Simulation summary

Cu13MnGe3S16 (P-43n); r2SCAN; formation energy: -0.44 eV/atom
Ra2AcIrO6 (R-3); r2SCAN; formation energy: -2.43 eV/atom
Ce6BO6N3 (P21); r2SCAN; formation energy: -2.90 eV/atom
La10Ge3Se7 (C2/m); r2SCAN+rVV10; formation energy: -1.97 eV/atom
C13H13NO2 (P21); r2SCAN+rVV10; formation energy: -0.14 eV/atom
Rb2NiMnCl6 (R-3m); r2SCAN+U+rVV10; formation energy: -1.74 eV/atom
SrPt2Au3 (P6/mmm); r2SCAN; formation energy: -0.48 eV/atom
V5CrGa2 (P-4m2); r2SCAN; formation energy: -0.21 eV/atom
ScRhPtIn (I-4m2); r2SCAN; formation energy: -0.97 eV/atom
Rb2In7Bi (P-4m2); r2SCAN; formation energy: -0.24 eV/atom
Rb2LiLuBr6 (Fm-3m); r2SCAN+rVV10; formation energy: -2.01 eV/atom
Sc4MgNi5 (P4/mmm); r2SCAN; formation energy: -0.40 eV/atom